compound	space group	system	functional	remark	ΔE_sub [eV]
SbSBr	Pnma, No. 62	P atom occupying a S lattice site (P_S), on 1 of 8 sublattice sites	PBE+D3	doubtful: it includes the strain energy of another functional's geometry	1.87
FeGa	Pm-3m	Li substituting for Ga, 1 in 16	r²SCAN	-	-0.52